Task: estimate the r²SCAN + SOC result for holes in BaCa2S3 (P-3m1).
Answer: S at carrier concentration 1e+18 cm⁻³ and T = 600 K 630 μV/K, S at carrier concentration 1e+19 cm⁻³ and T = 600 K 433 μV/K, S at carrier concentration 1e+20 cm⁻³ and T = 600 K 250 μV/K and S at carrier concentration 1e+21 cm⁻³ and T = 600 K 107 μV/K